Simulation summary

Task: estimate the vdW-DF-C09 result for Hf2ZrWC4 in C2/m (remark: doubtful: it includes the strain energy of another functional's geometry).
Answer: ΔH$_{f}$ -0.8 eV atom⁻¹

Q: What does DFT (PBEsol) give for Zn$_{3}$SSe$_{2}$ in Immm, orthorhombic?
A: The ΔH$_{f}$ is -0.4 eV atom⁻¹.

Q: What does PET-OMAD-S (machine-learned potential) give for Ba3SrSi8 in Cmmm?
A: The ΔH$_{f}$ is -0.4 eV atom⁻¹.

Q: What does rev-vdW-DF2 give for Ge4SSe2Te in Pm?
A: The ΔH$_{f}$ is -0.2 eV atom⁻¹.

Q: What does r2SCAN meta-GGA give for NiSiAs in F$\bar{4}$3m, cubic?
A: The ΔH$_{f}$ is -0.1 eV atom⁻¹.

Task: estimate the PET-OMat-S (machine-learned potential) result for NiAsTe in Immm, orthorhombic (remark: doubtful: it relaxed to a cell whose proportions differ from the given one's by over 8%).
Answer: ΔH$_{f}$ 0.0 eV atom⁻¹

Task: estimate the DFT (PBEsol) result for ordered Mg$_{0.5}$Zn$_{0.5}$VF$_{5}$ in C2, monoclinic.
Answer: ΔH$_{f}$ -2.8 eV atom⁻¹

Q: What does DFT (PBE) give for LuSnAlC$_{2}$ in P$\bar{4}$m2, tetragonal?
A: The ΔH$_{f}$ is 0.8 eV atom⁻¹.